Simulation summary

According to DFT-PBEsol, AlN (space group Fm-3m) (-3.6% biaxial strain in the (001) plane) has a lowest zone-center optical phonon frequency (negative if imaginary) of 310.6 cm^-1, an average ε$_∞$ of 5.045, a long-wavelength refractive index n$_∞$ averaged over polarisation directions of 2.246 and a linear birefringence (e-ray index minus o-ray index) of 0.074. In experiments on unstrained AlN (P63mc), the electronic permittivity is 4.6 and the refractive index is 2.1. At the DFT (r2SCAN) level, KAgRbIrH$_6$ (space group #216) shows a lowest zone-center optical phonon frequency (negative if imaginary) of -405.5 cm^-1, an average ε$_∞$ of 4.336, a long-wavelength refractive index n$_∞$ averaged over polarisation directions of 2.082 and a linear birefringence (e-ray index minus o-ray index) of 0.000. At the PET-OMat-S (machine-learned potential) level, intermetallic Hf$_2$ZrTa$_3$Ti$_6$ (space group #65) shows a lowest zone-center optical phonon frequency (negative if imaginary) of 39.15 cm^-1. At the PET-OMat-S+D3(BJ) (machine-learned potential) level, In$_3$AlP$_3$Sb (space group #25) (+2% biaxial strain in the (100) plane) shows a lowest zone-center optical phonon frequency (negative if imaginary) of 58.92 cm^-1. According to SOGGA, Ba$_3$Mg$_2$As$_4$ (barium magnesium arsenide) (space group #12) has a lowest zone-center optical phonon frequency (negative if imaginary) of 55.97 cm^-1. According to hybrid DFT (HSE06), intermetallic MnCoPtNi (space group #47) (+0.75% biaxial strain in the (001) plane) has a lowest zone-center optical phonon frequency (negative if imaginary) of 143.9 cm^-1. At the DFT (r2SCAN) level, Li$_2$CdSiSe$_4$ (space group #82) shows a lowest zone-center optical phonon frequency (negative if imaginary) of 59.14 cm^-1. According to DFT-PBEsol, WSnO4 (space group Pnna) (+0.75% biaxial strain in the (100) plane) has a lowest zone-center optical phonon frequency (negative if imaginary) of 25.75 cm^-1.